{"compound": "CoPtNi2Si4", "space_group": "Amm2", "system": "Amm2 order with 60% unlike pairs", "method": "SevenNet-0 (machine-learned potential)", "remark": "doubtful: it relaxed to a cell whose proportions differ from the given one's by over 8%", "volume [Å³/atom]": 12}